Calculated properties

aqueous cleavage of the Si-C bond of SiF3-CH=CH2 (a cluster model of a low-k film, as made or after a plasma) by F⁻, 3 additional explicit H₂O, etchant at 1 mol L⁻¹, associative reaction path by ωB97M-V/SMD//B3LYP-D4 (remark: this method missed its lab check; no saddle was found, so a constrained structure stands in for it) → electronic energy of the first transition state relative to the separated reactants (Si-F forms) -24.1 kJ/mol
Si–Sb bond cleavage in SiF3–SbH2 (cluster model of Sb-doped Si) by aqueous OH⁻, 3 additional explicit H₂O, etchant at 1 mol L⁻¹, associative reaction path by ωB97M-V/SMD//B3LYP-D4 (remark: this method missed its lab check; no saddle was found, so a constrained structure stands in for it) → electronic energy of the first transition state relative to the separated reactants (Si-O forms and H transfer) -20.9 kJ/mol
HCl attack on a Sc(OH)F(H2O)-OSc(OH)2(H2O) cluster representing Sc2O3 with Sc–O bond rupture in aqueous medium, with 3 extra waters treated explicitly, 1 mol L⁻¹ preassembled etchant, metal first coordinates the incoming group by ωB97M-V/SMD//B3LYP-D4 (remark: this method missed its lab check; includes the metal's uptake of water; the metal may hold too few waters; forms with a further bridge, which can be much lower, were left out) → electronic energy of the first transition state relative to the separated reactants (Sc-Cl forms) -189.6 kJ/mol, electronic energy of the intermediate relative to the separated reactants (with the bond whole and a new group other than water on the metal) -213.9 kJ/mol, electronic energy of the second transition state relative to the separated reactants (Sc-O breaks) -163.2 kJ/mol